Simulation summary

Crystal & Method & Remark & Result \\
\hline
B$_{25}$Co$_{60}$Ti$_{15}$ metallic glass & r2SCAN meta-GGA & a learned potential made the glass; the density missed its lab check & mean coordination by solid-angle shells 11.905; mean bond length by solid-angle shells 2.425 Å \\
film of tetragonal PbClF(001) on B1 MgO(100) & r²SCAN+rVV10 with HSE06 band edges & this method missed its lab check & conduction offset (film less substrate) -4.34 eV \\